- full-Heusler VCo₂Ga: SCAN density of states N(E) averaged over approximately EF ± 0.4 eV 0.333 states/eV per atom, highest spin moment of any atom 1.132 μB
- RuCoNiAl₃ (space group #99), substitutional tin on the aluminum site (Sn_Al) (next to 6 Al, 4 Co and 4 Ni), 1 in every 12 substituted: r²SCAN density of states N(E) averaged over approximately EF ± 0.4 eV 0.380 states/eV per atom, electron spin polarization in an energy window around EF 7.18 %, total magnetization of the cell 1.847 μB, highest spin moment of any atom 0.667 μB
- Pd₇Cu₂ (space group #162), substitutional zinc on the copper site (Zn_Cu), 16.7% Zn doping: LDA (VWN) density of states N(E) averaged over approximately EF ± 0.4 eV 1.191 states/eV per atom
- ordered W₀.₂₅Mo₀.₇₅P₁.₅As₀.₅ (space group #8): HSE density of states N(E) averaged over approximately EF ± 0.4 eV 0.129 states/eV per atom
- Fe₄CoNi₃B₄ (space group #38), neutral nickel-on-iron antisite (Ni_Fe) (next to 4 B, 1 Co, 3 Fe and 7 Ni), supercell of 36 atoms: GGA-PBEsol density of states N(E) averaged over approximately EF ± 0.4 eV 0.893 states/eV per atom, electron spin polarization in an energy window around EF -23.92 %, total magnetization of the cell 21.61 μB, highest spin moment of any atom 1.774 μB
- Zr₂Mo₆S₁₅Cl (space group #1): DFT-LDA density of states N(E) averaged over approximately EF ± 0.4 eV 0.272 states/eV per atom
- Pt5Ag (space group P4/mmm): r2SCAN+SOC density of states N(E) averaged over approximately EF ± 0.4 eV 1.107 states/eV per atom
- Sb₆SeS₅ (space group #1): OFR2 (remark: doubtful) density of states N(E) averaged over approximately EF ± 0.4 eV 0.141 states/eV per atom
- Ni6Pd2Sn3Sb (space group Pmm2): GGA-PBEsol density of states N(E) averaged over approximately EF ± 0.4 eV 0.650 states/eV per atom, arithmetic mean of the Voigt and Reuss shear moduli 46.20 GPa, Hill-averaged Young's modulus 125.3 GPa, maximum zone-centre phonon frequency ω_max of the modelled cell 286.8 1/cm, Poisson's ratio (Voigt–Reuss–Hill average) 0.356, longitudinal wave speed cL in a polycrystal 4.763 km/s
- Sc₅Ga₂Te (space group #69): DFT-LDA density of states N(E) averaged over approximately EF ± 0.4 eV 1.221 states/eV per atom
- ZrNbSnS₆ (space group #156), substitutional selenium on the sulfur site (Se_S) (site 5 of 6), 1 in every 24 substituted: HSE06+D3(BJ) density of states N(E) averaged over approximately EF ± 0.4 eV 0.191 states/eV per atom
- Mn₂Ni₃Si (space group #194), substitutional tin on the silicon site (Sn_Si), 1 in every 6 substituted: HSE density of states N(E) averaged over approximately EF ± 0.4 eV 0.322 states/eV per atom, electron spin polarization in an energy window around EF 3.35 %, total magnetization of the cell 56.52 μB, highest spin moment of any atom 4.256 μB
- TiV₂ (space group #227), neutral titanium vacancy defect (Va_Ti), supercell of 24 atoms: r2SCAN+rVV10 density of states N(E) averaged over approximately EF ± 0.4 eV 1.397 states/eV per atom
- FeCoRu₂Ga₄ (space group #107): r²SCAN (remark: doubtful) density of states N(E) averaged over approximately EF ± 0.4 eV 0.541 states/eV per atom, electron spin polarization in an energy window around EF -14.53 %, highest spin moment of any atom 2.581 μB, mixing energy relative to FeCo₃Ga₄ and FeRu₃Ga₄ in the P4/mmm structure 8.855 meV atom⁻¹
- Y5BSe4 (space group I4/m): r2SCAN+SOC density of states N(E) averaged over approximately EF ± 0.4 eV 0.320 states/eV per atom
- Zr₆MnSi₂ (space group #189), substitutional bismuth on the silicon site (Bi_Si), 25% Bi doping: HSE density of states N(E) averaged over approximately EF ± 0.4 eV 0.797 states/eV per atom
- Y₆In₂O (space group #225), neutral yttrium vacancy defect (Vac_Y), supercell of 36 atoms: DFT-LDA density of states N(E) averaged over approximately EF ± 0.4 eV 0.876 states/eV per atom
- Cu3Au-type Ni₃Sn, substitutional lutetium on the tin site (Lu_Sn), 1 in every 8 substituted: HSEsol density of states N(E) averaged over approximately EF ± 0.4 eV 0.466 states/eV per atom
- V₆RhCo (space group #200), neutral cobalt vacancy defect (Va_Co), supercell of 32 atoms: GGA-PBEsol density of states N(E) averaged over approximately EF ± 0.4 eV 1.085 states/eV per atom
- RuCo₂Ni₃Al₆ (space group #107), neutral nickel vacancy defect (Vac_Ni) (site 2 of 3), supercell of 24 atoms: r²SCAN density of states N(E) averaged over approximately EF ± 0.4 eV 0.299 states/eV per atom, electron spin polarization in an energy window around EF 12.03 %, total magnetization of the cell 4.46 μB, highest spin moment of any atom 1.147 μB
- Y₈CuSe₇ (space group #139), substitutional sulfur on the selenium site (S_Se) (site 2 of 2), 1 in every 14 substituted: r²SCAN density of states N(E) averaged over approximately EF ± 0.4 eV 0.427 states/eV per atom
- Zr₄Ti₃N₇ (space group #2), neutral zirconium vacancy defect (Vac_Zr) (site 1 of 2), supercell of 28 atoms: r²SCAN density of states N(E) averaged over approximately EF ± 0.4 eV 0.306 states/eV per atom
- Ir3RhSi4 (space group Pm): OFR2 density of states N(E) averaged over approximately EF ± 0.4 eV 0.368 states/eV per atom
- Y2AuIn8 (space group P4/mmm): HSE density of states N(E) averaged over approximately EF ± 0.4 eV 0.356 states/eV per atom
- CsCl-type PdAl, substitutional titanium on the aluminum site (Ti_Al), 1 in every 16 substituted: HSE density of states N(E) averaged over approximately EF ± 0.4 eV 0.328 states/eV per atom
- SrCuGa₂Al (space group #119), substitutional germanium on the gallium site (Ge_Ga), 1 in every 10 substituted: HSEsol density of states N(E) averaged over approximately EF ± 0.4 eV 0.274 states/eV per atom
- Zr₃Pd₁₂In (space group #123), neutral zirconium vacancy defect (Vac_Zr) (site 2 of 2), supercell of 32 atoms: SG4 density of states N(E) averaged over approximately EF ± 0.4 eV 0.583 states/eV per atom
- LaAu4Sb (space group F-43m), neutral B interstitial, 24-atom cell: HSE density of states N(E) averaged over approximately EF ± 0.4 eV 0.288 states/eV per atom
- ordered Hf₀.₅Zr₀.₅Ga₃ (space group #123), substitutional tin on the gallium site (Sn_Ga) (next to 8 Ga and 4 Hf), 1 in every 24 substituted: r²SCAN density of states N(E) averaged over approximately EF ± 0.4 eV 0.412 states/eV per atom
- ordered CaY₂Al₀.₅Ga₀.₅O (space group #139): DFT-LDA density of states N(E) averaged over approximately EF ± 0.4 eV 0.391 states/eV per atom, arithmetic mean of the Voigt and Reuss shear moduli 60.79 GPa, Hill-averaged Young's modulus 147.9 GPa, Poisson's ratio (Voigt–Reuss–Hill average) 0.216, longitudinal wave speed cL in a polycrystal 5.976 km/s, transverse acoustic velocity vT in polycrystalline form 3.594 km/s
- Ca₄MgCo₃S₈ (space group #42): r²SCAN density of states N(E) averaged over approximately EF ± 0.4 eV 0.268 states/eV per atom, electron spin polarization in an energy window around EF -26.76 %, highest spin moment of any atom 2.270 μB
- Cu₂ZnAlSe₄ (space group #121): GAM density of states N(E) averaged over approximately EF ± 0.4 eV 0.509 states/eV per atom